First-principles data

1. Na4Cu3FeO8 (R-3m): r2SCAN+U nearest-neighbour bond length d(Cu–O) 2.01 angstrom, nearest-neighbour bond length d(Fe–O) 2.04 angstrom, nearest-neighbour bond length d(Na–O) 2.32 angstrom
2. Ba6PtSb2 (P-62m): r2SCAN+rVV10 nearest-neighbour bond length d(Ba–Pt) 3.30 angstrom, nearest-neighbour bond length d(Ba–Sb) 3.51 angstrom
3. Y2Ta4Co3C3 (C2/c): DFT (r2SCAN) nearest-neighbour bond length d(Ta–C) 2.15 angstrom, nearest-neighbour bond length d(Y–C) 2.48 angstrom, nearest-neighbour bond length d(Ta–Co) 2.64 angstrom
4. NaFeCl5 (C2/c): r2SCAN+U+rVV10 nearest-neighbour bond length d(Fe–Cl) 2.24 angstrom, nearest-neighbour bond length d(Na–Cl) 2.78 angstrom
5. NbCr4Al (F-43m): DFT (r2SCAN) first-neighbor distance r(Cr–Cr) 2.39 angstrom, nearest-neighbour bond length d(Cr–Al) 2.82 angstrom, nearest-neighbour bond length d(Nb–Cr) 2.82 angstrom
6. ScTiCu4Al2 (P4/mmm): DFT (r2SCAN) nearest-neighbour bond length d(Cu–Al) 2.58 angstrom, nearest-neighbour bond length d(Ti–Cu) 2.58 angstrom, nearest-neighbour bond length d(Sc–Cu) 2.67 angstrom
7. FePd4Zn (P4/mmm): DFT (r2SCAN) nearest-neighbour bond length d(Fe–Pd) 2.59 angstrom, nearest-neighbour bond length d(Pd–Zn) 2.59 angstrom
8. HfRu4Ga3 (Pmmm): DFT (r2SCAN) nearest-neighbour bond length d(Ru–Ga) 2.57 angstrom, nearest-neighbour bond length d(Hf–Ru) 2.66 angstrom
9. Ag4SnSb (P4/mmm): DFT (r2SCAN) nearest-neighbour bond length d(Ag–Sn) 2.84 angstrom, nearest-neighbour bond length d(Ag–Sb) 2.87 angstrom
10. YbFe2Al10 (Cmcm): DFT (r2SCAN) nearest-neighbour bond length d(Fe–Al) 2.49 angstrom, first-neighbor distance r(Al–Al) 2.54 angstrom, nearest-neighbour bond length d(Yb–Al) 3.07 angstrom
11. TiNi6Al6 (Immm): DFT (r2SCAN) first-neighbor distance r(Ni–Ni) 2.42 angstrom, nearest-neighbour bond length d(Ni–Al) 2.43 angstrom, nearest-neighbour bond length d(Ti–Al) 2.67 angstrom
12. Sr7Mn7O20 (P2/m): r2SCAN+U nearest-neighbour bond length d(Mn–O) 1.86 angstrom, nearest-neighbour bond length d(Sr–O) 2.59 angstrom
13. Li2PaO3 (Cmmm): DFT (r2SCAN) nearest-neighbour bond length d(Li–O) 1.88 angstrom, nearest-neighbour bond length d(Pa–O) 2.26 angstrom
14. YMg3Rh4 (P4/mmm): DFT (r2SCAN) nearest-neighbour bond length d(Mg–Rh) 2.70 angstrom, nearest-neighbour bond length d(Y–Rh) 2.80 angstrom
15. Rh2GaAl (Fm-3m): DFT (r2SCAN) nearest-neighbour bond length d(Rh–Al) 2.59 angstrom, nearest-neighbour bond length d(Rh–Ga) 2.59 angstrom
16. CsNa2NpF6 (R3): DFT (r2SCAN) nearest-neighbour bond length d(Na–F) 2.24 angstrom, nearest-neighbour bond length d(Np–F) 2.31 angstrom, nearest-neighbour bond length d(Cs–F) 2.93 angstrom
17. C8H12N6O4 (P21/c): r2SCAN+rVV10 nearest-neighbour bond length d(H–N) 1.02 angstrom, nearest-neighbour bond length d(H–O) 1.05 angstrom, nearest-neighbour bond length d(C–H) 1.08 angstrom, nearest-neighbour bond length d(C–O) 1.22 angstrom, nearest-neighbour bond length d(C–N) 1.32 angstrom
18. CsSc(SeO3)2 (Pnma): DFT (r2SCAN) nearest-neighbour bond length d(Se–O) 1.70 angstrom, nearest-neighbour bond length d(Sc–O) 2.06 angstrom, nearest-neighbour bond length d(Cs–O) 3.12 angstrom
19. Cu2MnSnTeSe3 (Cm): r2SCAN+rVV10 nearest-neighbour bond length d(Cu–Se) 2.40 angstrom, nearest-neighbour bond length d(Mn–Se) 2.53 angstrom, nearest-neighbour bond length d(Cu–Te) 2.55 angstrom, nearest-neighbour bond length d(Sn–Se) 2.58 angstrom
20. Cu6GaAl3 (P21/m): DFT (r2SCAN) nearest-neighbour bond length d(Cu–Al) 2.50 angstrom, first-neighbor distance r(Cu–Cu) 2.57 angstrom, nearest-neighbour bond length d(Cu–Ga) 2.57 angstrom
21. Sr6FeN5 (P63/mcm): DFT (r2SCAN) nearest-neighbour bond length d(Fe–N) 1.80 angstrom, nearest-neighbour bond length d(Sr–N) 2.58 angstrom
22. SrScO(AsO4) (C2/c): DFT (r2SCAN) nearest-neighbour bond length d(As–O) 1.69 angstrom, nearest-neighbour bond length d(Sc–O) 1.96 angstrom, nearest-neighbour bond length d(Sr–O) 2.35 angstrom
23. Ag2MgGaS4 (I-4): DFT (r2SCAN) nearest-neighbour bond length d(Ga–S) 2.28 angstrom, nearest-neighbour bond length d(Mg–S) 2.45 angstrom, nearest-neighbour bond length d(Ag–S) 2.51 angstrom
24. HfZn3 (Cmcm): DFT (r2SCAN) first-neighbor distance r(Zn–Zn) 2.61 angstrom, nearest-neighbour bond length d(Hf–Zn) 2.79 angstrom